rhombohedral RhPd intermetallic [#166], (10-11) slab, film 9.3 angstroms in thickness | GGA-PBEsol | ⟨d_NN⟩: 2.630 Å | film thickness measured between the outermost atomic centers: 8.674 Å | shortest interatomic contact: 2.571 Å
α-AuTi3, (111) slab, film 11.6 angstroms in thickness | GGA-PBEsol | ⟨d_NN⟩: 2.811 Å | film thickness measured between the outermost atomic centers: 9.247 Å | shortest interatomic contact: 2.800 Å
B31 nickel monosilicide, (001) slab, film 8.3 angstroms in thickness | GGA-PBEsol | ⟨d_NN⟩: 2.251 Å | film thickness measured between the outermost atomic centers: 6.749 Å | shortest interatomic contact: 2.213 Å
Hf4NbC5 [I4/mmm], (110) surface, 9.1 Å film | GGA-PBEsol | ⟨d_NN⟩: 2.221 Å | film thickness measured between the outermost atomic centers: 6.956 Å | shortest interatomic contact: 2.065 Å
hexagonal niobium vanadium nitride Nb3VN4 [#187], (11-20) slab, film 5.8 angstroms in thickness | GGA-PBEsol | ⟨d_NN⟩: 2.013 Å | film thickness measured between the outermost atomic centers: 4.361 Å | shortest interatomic contact: 1.875 Å
SrCuSb [P63/mmc], (11-20) surface, 6.7 Å film | GGA-PBEsol | ⟨d_NN⟩: 2.739 Å | film thickness measured between the outermost atomic centers: 4.774 Å | shortest interatomic contact: 2.482 Å
Al4P2AsSb [R3m], (11-20) surface, 6.1 Å film | r²SCAN | ⟨d_NN⟩: 2.392 Å | film thickness measured between the outermost atomic centers: 4.970 Å | shortest interatomic contact: 2.314 Å
millerite-type nickel(II) selenide, (11-20) slab, film 14.8 angstroms in thickness | GGA-PBEsol | ⟨d_NN⟩: 2.326 Å | film thickness measured between the outermost atomic centers: 13.34 Å | shortest interatomic contact: 2.294 Å
trigonal Y3Si2I [#164], (11-20) slab, film 8.3 angstroms in thickness | GGA-PBEsol | ⟨d_NN⟩: 2.804 Å | film thickness measured between the outermost atomic centers: 6.404 Å | shortest interatomic contact: 2.673 Å
thortveitite-type indium germanate, (110) slab, film 10.5 angstroms in thickness | GGA-PBEsol | ⟨d_NN⟩: 1.842 Å | film thickness measured between the outermost atomic centers: 9.809 Å | shortest interatomic contact: 1.764 Å
trigonal potassium silver indium selenide KAgIn2Se2 [#164], (11-20) slab, film 4.1 angstroms in thickness | GGA-PBE | ⟨d_NN⟩: 2.759 Å | film thickness measured between the outermost atomic centers: 2.579 Å | shortest interatomic contact: 2.643 Å
cubic LiZn intermetallic [#227], (001) slab, film 5.9 angstroms in thickness | DFT-LDA | ⟨d_NN⟩: 2.543 Å | film thickness measured between the outermost atomic centers: 5.085 Å | shortest interatomic contact: 2.472 Å
FeNiB2 [Pmn21], (010) surface, 15.6 Å film | GGA-PBE (remark: doubtful) | ⟨d_NN⟩: 1.953 Å | film thickness measured between the outermost atomic centers: 14.46 Å | shortest interatomic contact: 1.799 Å
hexagonal hafnium molybdenum nitride HfMoN2 [#187], (11-20) slab, film 5.4 angstroms in thickness | GGA-PBEsol | ⟨d_NN⟩: 2.089 Å | film thickness measured between the outermost atomic centers: 4.333 Å | shortest interatomic contact: 2.003 Å
hexagonal MoSiC2 [#186], (11-20) slab, film 6.2 angstroms in thickness | GGA-PBE | ⟨d_NN⟩: 1.875 Å | film thickness measured between the outermost atomic centers: 4.973 Å | shortest interatomic contact: 1.797 Å
Ge2SbAlSe5 [P3m1], sheet, 1 layer | rev-vdW-DF2 | ⟨d_NN⟩: 2.727 Å | vertical distance between the top and bottom atoms: 13.06 Å | lattice parameter a: 3.905 Å
tetragonal AIS, (110) slab, film 8.2 angstroms in thickness | GGA-PBEsol | ⟨d_NN⟩: 2.431 Å | film thickness measured between the outermost atomic centers: 7.025 Å | shortest interatomic contact: 2.367 Å
orthorhombic platinum nickel silicide PtNiSi2 [#26], (010) slab, film 17.3 angstroms in thickness | GGA-PBEsol | ⟨d_NN⟩: 2.317 Å | film thickness measured between the outermost atomic centers: 16.04 Å | shortest interatomic contact: 2.263 Å
NiZn intermetallic, thin (110)-oriented layer, ca. 8 Å thick, outermost zinc exchanged for mercury | GGA-PBE | ⟨d_NN⟩: 2.513 Å | vertical distance between the top and bottom atoms: 7.054 Å | d_NN between a substituted site and the rest of the film: 2.650 Å
RhCo intermetallic, thin (100)-oriented layer, ~8 Å thick ({0001} of the parent hexagonal lattice), outermost Co replaced by Ni | GGA-PBEsol | ⟨d_NN⟩: 2.499 Å | vertical distance between the top and bottom atoms: 6.260 Å | d_NN between a substituted site and the rest of the film: 2.473 Å
monoclinic Ca6AuMg intermetallic [#12], (100) slab, film 11.8 angstroms in thickness | GGA-PBE | ⟨d_NN⟩: 3.002 Å | film thickness measured between the outermost atomic centers: 10.97 Å | shortest interatomic contact: 2.740 Å
In2Ga2AlSb5 [R3m], (11-20) surface, 6.8 Å film | r²SCAN | ⟨d_NN⟩: 2.705 Å | film thickness measured between the outermost atomic centers: 5.249 Å | shortest interatomic contact: 2.630 Å
rhombohedral ordered In0.25Ga0.75Sb [#160], (11-20) slab, film 8.9 angstroms in thickness | GGA-PBE | ⟨d_NN⟩: 2.702 Å | film thickness measured between the outermost atomic centers: 7.790 Å | shortest interatomic contact: 2.667 Å
Cr2GaC MAX phase [P63/mmc], (11-20) surface, 7.1 Å film | GGA-PBEsol (remark: doubtful) | ⟨d_NN⟩: 2.055 Å | film thickness measured between the outermost atomic centers: 5.848 Å | shortest interatomic contact: 1.856 Å